formula & space group & system & method & remark & energy of the cheapest swap of two unlike atoms [eV] \\
\hline
Mn₃Fe₂Si₃ & P6₃/mcm, no. 193 & - & r²SCAN & - & 0.32 \\
Mo₉NiSi₆ & I4̄2m, no. 121 & - & r²SCAN & - & -0.42 \\
UNiGa₅ & P4/mmm, no. 123 & - & r²SCAN & - & 2.04 \\
Cu₃VSe₄ & P4̄3m, no. 215 & - & r²SCAN & - & 2.53 \\
ThMn₂Co₃ & P6/mmm, no. 191 & - & r²SCAN & - & -0.05 \\
AgHg₂GaS₄ & I4̄2m, no. 121 & - & r²SCAN+rVV10 & - & 0.21 \\
C40 VSi₂ & P6₄22, no. 181 & - & r²SCAN & - & 4.19 \\
WBe₃ & R3̄m, no. 166 & - & r²SCAN & - & 5.39 \\
HoNiGa₂ & Cmcm, no. 63 & - & r²SCAN & - & 1.11 \\
Cu₂GeO₃ & Cc, no. 9 & - & r²SCAN & - & 1.16 \\
BiTeS & C2/m & - & r²SCAN+rVV10 & - & 1.50 \\
wurtzite-kesterite Ag₂ZnSiS₄ & - & - & HSE & - & 0.51 \\
NaSrSb & Pnma & elements: metals & r²SCAN & - & 0.76 \\
Fe₅Al₃Ge₂ & Cmcm, no. 63 & - & r²SCAN & - & -0.08 \\
Co₄Pt₅ & I4/mmm, no. 139 & - & r²SCAN & - & -0.07 \\
MnFeB & C2/m & - & r²SCAN & - & 0.29 \\
chalcopyrite CuAlSe2 & I-42d & - & HSE & - & 1.34 \\
LaZn₃As₃ & Pnma, no. 62 & - & r²SCAN+rVV10 & another defect is cheaper & 2.57 \\
NaLaSb & P6₃/mmc, no. 194 & - & r²SCAN & - & 0.33 \\
chalcopyrite MgSiAs₂ & - & - & r²SCAN+rVV10 & - & 1.74 \\
Heusler Ni₂MnAl & - & - & r²SCAN+rVV10 & - & 0.49 \\
Ag₃TaS₄ & P4̄3m, no. 215 & - & r²SCAN+rVV10 & - & 3.22 \\
HfB₂O₅ & P2₁/c, no. 14 & - & r²SCAN & - & 6.02 \\
VFe6Ge & P4/mmm & - & r²SCAN & - & -0.23 \\